Calculated properties

We ran r2SCAN ΔSCF on r2SCAN+rVV10 geometries on a surface O atom (bonded to 2 Si; 2.6 Å below the surface's top heavy atom; one of 10 alike) of α-quartz SiO2(10-10) with 7.6 vicinal silanols per nm² (remark: its lab check passed, but had no case like this) and found that its vacuum-referenced O 1s core-level binding energy calibrated against one experimental peak is 538.11 eV, its binding energy offset of the oxygen 1s photoemission peak from the substrate's own peak is -0.01 eV, its O 1s XPS shift due to initial-state effects, measured from the substrate's own peak is -0.06 eV and its relaxation contribution to the O 1s chemical shift with respect to the substrate peak is 0.05 eV.